{"compound": "FeIrNi6", "space_group": "P4/mmm", "method": "LDA", "incompressibility [GPa]": 260}
{"compound": "Ga8N4P2SbAs", "space_group": "Cm", "method": "r²SCAN", "mass density [g/cc]": 5.417, "mean nearest-neighbour distance [Å]": 2.113, "unit-cell parameter a [Å]": 24.15, "unit-cell edge length b [Å]": 3.561, "cell length c [Å]": 6.244, "β angle of the conventional unit cell [deg]": 95.06}
{"compound": "TlGeS3", "space_group": "P-31m", "method": "r2SCAN+D3(BJ)", "volume per atom [Å³ per atom]": 23}
{"compound": "Cd2Pd", "space_group": "C2/m", "method": "r²SCAN", "volume per atom [Å³ per atom]": 18}
{"compound": "Ni7CuAg2Ca2", "space_group": "Pm", "method": "MACE-MPA-0 (machine-learned potential)", "volume per atom [Å³ per atom]": 14}
{"compound": "In6GaAs2Sb5", "space_group": "R3m", "method": "MACE-MPA-0 (machine-learned potential)", "volume per atom [Å³ per atom]": 33}
{"compound": "Sc3Ru2Pt", "space_group": "P4/mmm", "method": "LDA", "N(E) within ~0.2 eV of E_F [states/eV per atom]": 0.447}
{"compound": "NiFe3Cr4", "space_group": "P-4m2", "method": "PBEsol", "magnetic moment [μB/atom]": 0.1}
{"compound": "dimolybdenum phosphide", "space_group": "I4/mcm", "system": "on the lattice of Mo2B", "method": "r²SCAN", "N(E) within ~0.2 eV of E_F [states/eV per atom]": 0.578}
{"compound": "Ru2LaSrSi2", "space_group": "P4mm", "method": "r²SCAN", "mass density [g/cc]": 5.967, "mean nearest-neighbour distance [Å]": 2.653, "unit-cell parameter a [Å]": 4.264, "cell length c [Å]": 7.421, "average of the 4 shortest interatomic distances from the Si site [Å]": 2.411}
{"compound": "TiCaN2O8", "space_group": "P-3", "method": "AK13", "remark": "doubtful", "electron effective mass [m0]": 7.12}
{"compound": "Nb2RuIrO8", "space_group": "Imm2", "system": "+1.5% biaxial strain in the (001) plane", "method": "r²SCAN", "max. atomic spin moment m_s [μ_B]": 0.727, "avg. in-plane stress (+ = tension) [GPa]": 5.687}